{"formula": "CaZnO2", "sg": "#156", "xc": "HSE06@PBE", "computed smallest valence-to-conduction band gap at the same k-point [eV]": 3.293}
{"formula": "SnGe4STe4", "sg": "R3m", "xc": "rev-vdW-DF2", "computed smallest valence-to-conduction band gap at the same k-point [eV]": 0.614}